Simulation summary

| formula | case | theory | remark | electron affinity χ [eV] |
|---|---|---|---|---|
| MnI$_{2}$ | atomically thin sheet | HSE | - | 3.18 |
| PbSe | atomically thin sheet | HSE | - | 2.95 |
| W$_{3}$S$_{4}$Se$_{2}$ | atomically thin sheet | HSE | doubtful | 3.94 |
| HgZnBr4 | sheet, on the lattice of HgZnCl4 | GGA-PBE | - | 4.54 |
| ZrHfS$_{4}$ | atomically thin sheet, both in-plane lattice constants changed by -1% | DFT-LDA | - | 5.54 |
| PtMoSe$_{2}$Te$_{2}$ | atomically thin sheet | DFT-LDA | doubtful: this method may have relaxed the cell to another structure than the given one | 5.01 |
| ScSbSTe$_{2}$ | atomically thin sheet | GGA-PBE | doubtful | 3.36 |
| GaSe | atomically thin sheet | HSE06@PBE | - | 3.69 |
| Mo2SSe3 | sheet, -0.8% biaxial strain in its plane | r²SCAN | doubtful | 4.16 |
| WMoO6 | sheet, +3% biaxial strain in its plane | GGA-PBE | doubtful | 7.07 |
| Bi$_{3}$SbTe$_{6}$ | atomically thin sheet, both in-plane lattice constants changed by +2.4% | GGA-PBE | - | 4.65 |
| TiHf$_{2}$S$_{3}$Se$_{3}$ | atomically thin sheet | GGA-PBE | - | 5.33 |